{"compound": "gallium arsenide", "space_group": "F-43m, #216", "system": "recoiling As atom, primary knock-on atom with 4 bonds to Ga, given 14.3 eV of kinetic energy along [1 0.08 0.09], 55° from head-on with a bonded neighbor, aimed 1.5 Å wide of the Ga atom 4.5 Å ahead, one 144-atom simulation at 0 K", "method": "r²SCAN molecular dynamics", "instantaneous KE of the primary recoil (t = 676.28 fs) [eV]": 0.15}
{"compound": "magnesium oxide", "space_group": "Fm-3m, #225", "system": "recoiling Mg atom, 39.1 eV PKA bonded to 6 O, 184-atom supercell, 0 K, recoil along [-0.03 0.87 1], 41° from the direction to a bonded neighbor, impact parameter 0.2 Å relative to the Mg atom 3.0 Å ahead, single trajectory", "method": "r²SCAN molecular dynamics", "instantaneous KE of the primary recoil (t = 3.19 fs) [eV]": 36.89, "instantaneous KE of the primary recoil (t = 4.48 fs) [eV]": 34.56, "instantaneous KE of the primary recoil (t = 7.13 fs) [eV]": 27.85, "instantaneous KE of the primary recoil (t = 10.03 fs) [eV]": 19.79, "instantaneous KE of the primary recoil (t = 15.4 fs) [eV]": 2.27, "instantaneous KE of the primary recoil (t = 22.81 fs) [eV]": 0.10}
{"compound": "silicon nitride", "system": "recoiling N atom, single run in a 182-atom β-Si3N4 supercell at 0 K, 17.2 eV primary knock-on atom on a threefold axis with 3 Si nearest neighbours, launched roughly 3° from directly away from one of them, 58° from head-on with a bonded atom, 92° from [0001], on a line missing the N atom 2.5 Å ahead by 1.2 Å", "method": "r²SCAN molecular dynamics", "instantaneous KE of the primary recoil (t = 292.62 fs) [eV]": 0.00}